DFT results

MgFeV(P2O7)2 (#1) by r2SCAN+U → avg. Bader vol. (Mg) 5.3 Å3, avg. Bader vol. (Fe) 7.6 Å3, avg. Bader vol. (V) 8.2 Å3, avg. Bader vol. (P) 2.8 Å3, avg. Bader vol. (O) 15.4 Å3
Sr2Cu3 (#63) by r2SCAN → ε2 at 3 eV excluding the intraband (Drude) term 6.4, ε2 at 5 eV excluding the intraband (Drude) term 2.4
MgIn5 (#187) by r2SCAN → ε2 at 3 eV excluding the intraband (Drude) term 2.9, ε2 at 5 eV excluding the intraband (Drude) term 0.82
CdRhPuO6 (#163) by r2SCAN → formation enthalpy -1.7 eV/atom
FrZnCmS3 (#63) by r2SCAN+rVV10 → E(VB) − E(VB−1) in the spin channel of the valence-band maximum 0.00 eV
Y6CoSb2 (#189) by r2SCAN+rVV10 → Co local moment 1.26 μ_B
ScFeSi (#139) by r2SCAN → electric field gradient Vzz at Si 0.63 ×10²¹ V/m², EFG asymmetry (Si) 0.00
Cu2MnTe2 (#216) by r2SCAN → E(VB) − E(VB−1) in the spin channel of the valence-band maximum 0.00 eV